DFT results

With rev-vdW-DF2//r2SCAN+rVV10, we obtain for the etch step (*O)3SiF + HF(g) + NH3(g) → (*O)2SiF2 + *OH + NH3(g) (HF breaking the Si-O back bond, with NH3 as the proton's relay; once the site has reacted with 1 HF) on bare α-quartz SiO2(0001), closed by siloxane bridges (1.44 nm² cell) (remark: r2SCAN+rVV10 missed its lab check on barriers) an E$_{act}$ (adsorbed reactants → TS) of 0.22 eV, a ΔE$_{TS}$ vs. isolated reactants of -0.76 eV, a backward barrier from a reaction intermediate of 0.11 eV and an overall activation energy (maximum energy rise from any state to any later state, desorption included) of 0.72 eV.